First-principles data

Q: What does r2SCAN shifted to the HSE06 gap give for CuSbS2 [Cc]?
A: The refractive index at long wavelengths is 3.18, the electronic permittivity is 10.1, the refractive index at 589 nm is 3.76, the birefringence at long wavelengths is 0.469, the birefringence at 589 nm is 0.448 and the onset of direct absorption at 1 per μm is 1.67 eV.